Simulation summary

compound, space group, case, method, remark, result
monoclinic CaHOAt, #12, -, DFT (PBEsol), -, mean atomic volume 21.5 Å³ per atom
orthorhombic PtMg2O4, #65, -, r2SCAN meta-GGA, -, directionally averaged hole effective mass (harmonic mean) 1.630 m_e
monoclinic Al4N3P, #8, "[010], [100] shear strain component = +2.25%", r2SCAN meta-GGA, without LO-TO splitting, highest-frequency Γ mode without LO–TO splitting 661 1/cm
monoclinic CSe2, #15, -, M06-SX, -, calculated band gap Eg 2.88 eV
trigonal Zn3CdS3Te, #156, P = 1 GPa, r2SCAN meta-GGA, -, lowest zone-center optical phonon frequency (negative if imaginary) 38.75 1/cm
cubic AlPtHfLi, #216, -, DFT (PBEsol), -, elastic stiffness coefficient c44 116.0 GPa; Voigt-Reuss-Hill Poisson ratio ν_VRH 0.260; polycrystalline longitudinal sound velocity 4.867 km/s; transverse acoustic velocity vT in polycrystalline form 2.773 km/s; elastic Debye temperature θD 369.6 K
orthorhombic BaSi6N8O, #44, -, r2SCAN meta-GGA, -, static relative permittivity 11.7
tetragonal ordered W0.375Mo0.625, #99, -, PET-MAD-S 1.6 (machine-learned potential), -, elastic stiffness coefficient c44 102.7 GPa; Voigt-Reuss-Hill Poisson ratio ν_VRH 0.279; polycrystalline longitudinal sound velocity 5.036 km/s; transverse acoustic velocity vT in polycrystalline form 2.789 km/s; elastic Debye temperature θD 368.1 K
tetragonal MgTa3, #123, -, GAM, -, density of states N(E) averaged over approximately EF ± 0.2 eV 0.764 states/eV per atom; average Fermi velocity 3.674 10⁵ m/s; G_Hill 81.44 GPa; isotropic Young's modulus in the Voigt–Reuss–Hill (VRH) scheme 204.9 GPa; elastic stiffness coefficient c11 223.2 GPa; elastic stiffness coefficient c12 129.7 GPa
orthorhombic ordered Sn0.5Si0.125Ge0.375, #25, "[001], [100] shear strain component = +2.25%", PET-MAD-S 1.6 (machine-learned potential), -, ΔE vs. the undeformed cell 1.297 meV/atom; shearing stress 0.706 GPa
KZnSb, P63/mmc, -, DFT-LDA, -, formation energy per atom -0.39 eV per atom
cubic Zn2ScLa, #225, -, TPSS, "doubtful: the average over energy may be far from the value at the Fermi level itself, and can even change the other way", density of states N(E) averaged over approximately EF ± 0.2 eV 1.168 states/eV per atom
trigonal Al3PAs2, #156, with the lattice vectors of Al3PSb2, GW (G0W0@r2SCAN), -, calculated smallest valence-to-conduction band gap at the same k-point 1.945 eV
cubic Sc4As3Se, #221, -, DFT-LDA, -, lowest zone-center optical phonon frequency (negative if imaginary) 107.2 1/cm
hexagonal SbSeI, #186, -, SCAN+rVV10, -, directionally averaged hole effective mass (harmonic mean) 0.823 m_e
monoclinic ordered Sn0.25Ge0.75Se, #6, -, DFT-LDA, -, directionally averaged hole effective mass (harmonic mean) 0.394 m_e; G_Hill 24.62 GPa; isotropic Young's modulus in the Voigt–Reuss–Hill (VRH) scheme 61.34 GPa; Voigt-Reuss-Hill Poisson ratio ν_VRH 0.246
trigonal Hg3Mg3Se5Te, #156, -, DFT (PBEsol), -, G_Hill 13.57 GPa; isotropic Young's modulus in the Voigt–Reuss–Hill (VRH) scheme 37.10 GPa; elastic stiffness coefficient c11 71.00 GPa; elastic stiffness coefficient c12 38.98 GPa; elastic stiffness coefficient c13 32.36 GPa; elastic stiffness coefficient c33 69.98 GPa
ecandrewsite (TiZnO3), -, -, DFT (PBEsol), -, lowest zone-center optical phonon frequency (negative if imaginary) 135.2 1/cm; lattice thermal conductivity (κxx + κyy + κzz)/3 at room temperature 5.846 W/(m K); κph(300 K) perpendicular to the c axis 6.206 W/(m K); c-axis κ_lat at room temperature 5.126 W/(m K); orientation-averaged phonon thermal conductivity at room temperature for isotopically pure material 5.893 W/(m K)
Mg2Co3Ga, R-3m, "+2% biaxial strain in the (0001) plane, other dimensions held", r2SCAN+rVV10, -, density of states N(E) averaged over approximately EF ± 0.2 eV 0.362 states/eV per atom; degree of spin polarisation around EF -23.01 %; maximum local spin moment 1.635 μ_B; ΔE vs. the undeformed cell 10.18 meV/atom; average in-plane stress (σxx + σyy)/2 (tensile > 0) 5.513 GPa
rhombohedral BiNaSTe, #160, -, PET-OMat-S (machine-learned potential), -, mean atomic volume 29.0 Å³ per atom
ZrPdSn, P63mc, -, PET-OMAD-S (machine-learned potential), -, elastic Debye temperature θD 285.3 K
tetragonal CuPt4, #87, -, r2SCAN meta-GGA, -, cell parameter a 6.132 Å; c lattice constant 3.889 Å; D_calc 19.16 g/cm³; mean distance to the closest neighbouring atom 2.701 Å
Ti2PtAgAl2, P-6m2, -, DFT (PBEsol), -, ρ0 × λ (∥ c) 4.627 10⁻¹⁶ Ω m²
orthorhombic GaCo4La, #65, -, HSE06 hybrid DFT, -, net spin moment 1.28 μ_B/atom
trigonal Ti3ZrO2S2, #156, -, r2SCAN meta-GGA, -, mean atomic volume 12.9 Å³ per atom
orthorhombic SiCN2, #31, "(001) biaxial strain, ε∥ = +3%, ε⊥ = 0", optB88-vdW, -, ΔE vs. the undeformed cell 27.27 meV/atom; average in-plane stress (σxx + σyy)/2 (tensile > 0) 14.72 GPa
RuNiGaSi, Pmmm, on the lattice of RuNiGaAl, r2SCAN meta-GGA, -, density of states N(E) averaged over approximately EF ± 0.2 eV 0.596 states/eV per atom; average Fermi velocity 3.695 10⁵ m/s; maximum local spin moment 0.000 μ_B; orientationally averaged unscreened plasma frequency 5.101 eV; ⟨ρλ⟩ (orientational average) 9.177 10⁻¹⁶ Ω m²
tetragonal PdCoTi2La, #107, -, HSE06 hybrid DFT, -, formation energy per atom -0.26 eV per atom
tetragonal AlGa2Ta, #139, -, r2SCAN meta-GGA, doubtful, bulk resistivity at room temperature 33.6 micro-ohm cm
tetragonal NaLaOSe, #129, -, HSE06 hybrid DFT, -, formation energy per atom -2.47 eV per atom
Heusler Zn2YMg, -, -, TM, -, mean atomic volume 19.1 Å³ per atom
orthorhombic Sn2InCuBa, #44, -, r2SCAN+SOC, -, mean atomic volume 26.6 Å³ per atom